Simulation summary

crystal  system  method  BE(Mo 3d5/2) relative to the Fermi edge with single-line experimental calibration [eV]  Mo 3d5/2 core-level shift with respect to the substrate line [eV]
adsorbate-free Mo (110) facet  surface Mo atom (bonded to 10 Mo, and to N of the adsorbate; 0.1 Å above the adsorbate-free surface's top heavy atom; one of 2 alike) beside intact adsorbed N2, θ = 0.89 nm⁻²  RPBE ΔSCF on r2SCAN+rVV10 geometries  227.92  0.02